Simulation summary

1. palladium diffusion along the Σ5 (310)[001] symmetric tilt grain boundary in fcc rhodium: DFT (r2SCAN) (remark: this method missed its lab check; may depend on the cell's width) activation enthalpy of diffusion in the [001] direction, including any defect formation enthalpy 1.71 eV, activation enthalpy of diffusion in the [1-30] direction, including any defect formation enthalpy 1.78 eV, activation energy difference relative to bulk diffusion, along the easiest direction -1.85 eV, segregation-corrected activation energy difference, Q_gb + E_seg − Q_bulk (easiest direction) -2.23 eV
2. C-covered Ir(100) surface (atomic C adlayer), 1.19 nm² cell: rev-vdW-DF2 (remark: the surface itself rearranges) mean formation energy per adsorbate at 10.1 per nm², against CH4(g) and H2(g) 1.49 eV, mean formation energy per adsorbate at 15.1 per nm², against CH4(g) and H2(g) 1.91 eV
3. a-InGaZnO (In:Ga:Zn = 10:1:1), O atom (bonded to 3 In and 1 Zn; to 4 In without the defect; 3.85 Å from the defect) at an O vacancy holding two H (charge +2; as one H on metal and a hydroxyl; the missing O was bonded to 3 In and 1 Ga; nearest metals Ga at 1.8 Å, In at 2.2 Å, In at 2.5 Å, In at 2.8 Å and In at 3.6 Å): DFT (r2SCAN) (remark: not checked against measurements; a learned potential made the glass; includes a lasting rearrangement of the glass; without the cell's charged background, about 0.2 eV higher per unit of positive charge; with the core hole its sign may differ) O 1s XPS binding energy shift (initial-state approximation) referenced to the mean of all O sites in the defect-free film 0.09 eV, initial-state O 1s core-level binding energy shift relative to the same atom in the defect-free structure 0.10 eV
4. ordered Hf0.5Zr0.5O2 (space group Pc), C-Sr pair (C_O–Sr_Hf), polar orthorhombic phase, Hf and Zr in alternate (001) planes, charge +1, spin 1/2, on the O site with 2 Hf and 2 Zr at a mean 2.19 Å, about C1 symmetry, nucleus: Hf with 6 O at 2.04 to 2.18 Å and 1 C at 2.36 Å, 2.36 Å from the atom with the most spin: DD-PBE0 on HSE06 geometries (remark: this charge is never the stable one) N↑ − N↓ in the atom's Voronoi cell 0.051 electrons
5. O3 adsorbate on a hydroxylated monoclinic ZrO2(001) surface with a bridging OH coverage of 7.5 per nm², coverage 0.93 per nm², intact: rev-vdW-DF2//r2SCAN+rVV10 (remark: not checked against measurements) adsorption energy (negative if bound) -0.55 eV
6. α-Al2O3 (space group R-3c), Pt on Al's site, net spin 2 μB at charge -1 and 1 μB at charge -2: hybrid DFT (HSE06) (remark: one charge is never the lowest (negative U); from an extrapolated curve; such barriers missed their lab check, and real ones can be far lower) ΔE_b for electron capture, q = -1 (classical, from potential energy curves along the configuration coordinate) 0.02 eV, classical barrier for hole capture at charge state -2 (configuration-coordinate diagram) 2.14 eV
7. bare TiN (100) substrate, O atom (in C5O5W; bonded to C) of the adsorbed product of the step W(CO)6 → W(CO)5* + CO*, coverage 0.86 per nm²: r2SCAN on r2SCAN+rVV10 geometries (remark: the program warned about the relaxation's electronic state; the product may have lower forms; a charge-transfer final state, so the main line may lie higher) Q_Bader of O (final state, incl. core-hole charge) -0.73 e, core-hole-induced increase in the adsorbate's Bader electron count (overestimates CT) 0.75
8. C (space group Fd-3m), B on C's site next to interstitial C, in its lowest form at each charge: DFT (r2SCAN) (remark: the spin is unsure) relaxation volume ΔV_rel of the -1 charge state, Fermi energy at the valence band edge 12.7 Å³, Ω_rel for q = -1 with E_F at the conduction-band minimum 11.9 Å³, lowest (most negative or least positive) strain derivative of the formation energy among defect orientations, (001) biaxial tension, charge state -1, Fermi level at the valence band maximum -819 meV/%, maximum dE_f/dε over defect orientations for biaxial tensile strain in the (001) plane, q = -1, E_F at the VBM -276 meV/%, strain derivative of the defect formation energy for uniaxial stress along [110] (tensile strain positive), charge state -1, E_F at the VBM, minimum over defect orientations -417 meV/%, max ∂E_form/∂ε for [110] uniaxial stress, tension positive, maximum taken over orientations, charge state q = -1, ε_F = VBM -133 meV/%
9. a-SiO2 (4.1 Si-CH3/nm²), N atom (in a molecule with no bond to the surface; bonded to 2 C and Hf; one of 3 alike) of intact adsorbed HfCp(NMe2)3, coverage 0.69 per nm²: HSE06 ΔSCF on r2SCAN+rVV10 geometries (remark: not checked against measurements; one small patch, and a learned potential made the glass) N 1s CLS referenced to N bonded to 2 C and Hf in free CpHf(NMe2)3, average of 3 like atoms -0.74 eV
10. polar orthorhombic (Pca21) Hf0.5Zr0.5O2 with uncompensated vacancies on 1.56% of the O sites, clamped to the polar phase's (001) plane at 0% biaxial strain, in its own lowest orientation, one quasi-random Hf16Zr16O63 cell: DFT (PBEsol) (remark: not checked against measurements) shortest pseudocubic lattice parameter 5.034 Å, intermediate-length cell edge in the pseudocubic setting 5.047 Å, max(a_pc, b_pc, c_pc) 5.241 Å
11. bare monoclinic HfO2(001), In atom (bonded to 3 C, and to O of the surface) of intact adsorbed InMe3, coverage 0.95 per nm²: HSE06 ΔSCF on r2SCAN+rVV10 geometries (remark: not checked against measurements; the surface is metastable, as it has a lower form) In 3d5/2 binding energy shift relative to In bonded to 3 C in gas-phase trimethylindium -0.27 eV
12. reactant complex of the gas-phase silylation Cu(acac)2 + SiHCl3 → Cu(SiCl3)(acac) + Hacac, doublet; Hacac: acetylacetone (enol), acac: acetylacetonate: ωB97X-D3(BJ) H-O bond distance (bond that forms during the reaction) 2.63 Å, Mayer bond order (MBO) of the H–O bond created during the reaction 0.00
13. short-circuited TiN(111)/Al0.67Sc0.33N(0001)/TiN(111) capacitor with a wurtzite film and Ti-terminated electrodes, 8 cation planes thick, ordered alloy with zigzag chains of the rarer cation, rock-salt TiN strained to fit the film, single domain, with 1/3 F added for each outermost cation at its top interface, polarized away from the top interface, at the interface that the polarization points away from: r2SCAN+rVV10 (remark: not checked against measurements; the electrode is strained by up to 5.6%; an interface reacted; the film reconstructed here) out-of-plane separation Δz between the film's outermost cations and the electrode's terminating plane 2.58 Å, buckling of the interfacial electrode plane 0.12 Å, electrode Bader charge (half nearest the interface) 11.05 e/nm², avg. Bader charge, outermost film F -0.85 e, avg. Bader charge, outermost film N -2.01 e, maximum protrusion of film fluorine beyond the film's outermost cations 1.25 Å
14. adsorbate-free Ge(100)-p(2×2), buckled dimers, etch step (*Ge)2(*GeI)GeI → the surface without it + GeI2(g) (GeI2 leaving, with its neighbour's I; once the site has reacted with 1 I2), 1.28 nm² cell: rev-vdW-DF2//r2SCAN+rVV10 (remark: r2SCAN+rVV10 missed its lab check on barriers; for the first to leave a perfect terrace; its electronic state is in doubt; the products lie above the transition state; the saddle covers only part of the step) overall energy barrier, desorption included (largest energy rise from any state to any later state) 3.34 eV
15. gas-phase dissociative electron attachment e⁻ + Fe(acac)3 → Fe(acac)2⁻ + acac, acac: acetylacetonato: ωB97M-V//ωB97X-D3(BJ) (remark: not checked against measurements; spin-contaminated) 0 K thermochemical limit for the reaction 2.00 eV
16. cubic calcium fluoride (space group Fm-3m), F vacancy defect, net spin 1 μB at charge 0 and 0 μB at charge -1: DD-r2SCAN (0/−1) thermodynamic transition level above the valence band edge 11.06 eV, (0/−1) thermodynamic transition level below the conduction band edge 1.71 eV
17. Al(N(CH3)2)(dmap) adsorbed on Al-terminated Ni2Al3(10-11), dmap: 1-dimethylamino-2-propoxide: rev-vdW-DF2 Bader charge on the adsorbate (net) -0.83 e, adsorption-induced work function shift Δφ for a surface area of 1.93 nm² per adsorbate -1.32 eV, harmonic ν_max of the adsorbate 3046 1/cm
18. Zn atom inserted into amorphous Ta3N5, charge +2, mean over cells' lowest sites: DFT (r2SCAN) (remark: this method missed its lab check; a learned potential made the glass) nearest-neighbor distance of Zn 2.00 Å
19. amorphous In-Ga-Zn oxide (In:Ga:Zn = 5:1:3), O atom (bonded to 2 In and 2 Zn; 3.69 Å from the defect) at an O vacancy (charge 0; the missing O was bonded to 2 In and 2 Zn; nearest metals Zn at 1.6 Å, Zn at 1.7 Å, In at 2.0 Å, In at 2.3 Å and Ga at 3.3 Å): DFT (r2SCAN) (remark: such values missed their lab check; a learned potential made the glass; the structure isn't a minimum in HSE06; the sign means little, as η is near 1) C_Q(¹⁷O) -1.16 MHz, η_Q 0.96
20. Hf(NH)Cl* dissociation into HfCl* and NH* on the Hf/N-terminated HfN(100) surface: rev-vdW-DF2 TS Hf···N distance (bond cleavage) 3.20 Å, magnitude of the TS imaginary frequency with the slab atoms held fixed 44 1/cm, net Bader charge of the adsorbate at the transition state -1.05 e, ZPE difference between transition state and initial state -0.02 eV
21. a-InGaZnO (In:Ga:Zn = 4:1:1), In atom (bonded to 5 O; 3.44 Å from the defect) at an O vacancy with one H 3.5 Å away (charge -1; as H on metal; the missing O was bonded to 2 In and 1 Ga; the metals nearest to the vacant site are In at 1.7 Å, In at 1.8 Å, In at 2.1 Å, In at 3.0 Å and In at 3.6 Å): DFT (r2SCAN) (remark: such values missed their lab check, which had only other elements; a learned potential made the glass; it may ionize in a larger cell; metals trap two of the electrons, and in HSE06 such forms are almost never as stable as charge +1) QCC C_Q for In-115 271 MHz, η_Q 0.85
22. the aqueous cleavage of the Ge-O bond of Ge(OH)3-OH by acid hydrolysis with H3O⁺, 3 further explicit waters, etchant at 1 mol/L, associative path: LC-ωPBE-D3(BJ)/SMD//B3LYP-D4 (remark: this method missed its lab check; the change with temperature is unreliable; probably too high, as the hydronium must stay beside the bond) log10 of the pseudo-first-order Eyring rate constant per bond in s⁻¹ at 80 °C and 1 mol/L etchant 3.6, log10 of the pseudo-first-order Eyring rate constant per bond in s⁻¹ at 160 °C and 1 mol/L etchant 3.4
23. a-InGaZnO (In:Ga:Zn = 5:1:6), O atom (neighbours Zn at 1.86 Å (which has 3 O), In at 2.07 Å (4 O), In at 2.11 Å (5 O); 2.5 Å from the defect) at an O vacancy holding one H (charge +1; as H on metal; the missing O was bonded to 3 In and 1 Ga; nearest metals Ga at 1.7 Å, In at 2.4 Å, In at 2.4 Å, In at 2.8 Å and Zn at 3.5 Å): LAK on r2SCAN geometries (remark: such values missed their lab check; a learned potential made the glass) C_Q(¹⁷O) 4.01 MHz, η_Q 0.17
24. In-Ga-O in the amorphous phase (In:Ga at. ratio 3:1), Ga atom (with a share of the trapped electrons; neighbours O at 1.89, 1.91, 2.05 and 2.10 Å; nearest metal In at 3.05 Å; 1.62 Å from the defect) at an O vacancy (charge 0; the missing O was bonded to 3 In and 1 Ga; nearest metals Ga at 1.6 Å, In at 2.0 Å, In at 2.3 Å, In at 2.7 Å and Ga at 3.4 Å): HSE06 on r2SCAN geometries (remark: such values missed their lab check; a learned potential made the glass; it may ionize in a larger cell) ⁷¹Ga quadrupole coupling C_Q (eQV_zz/h) -16.0 MHz, η_Q 0.29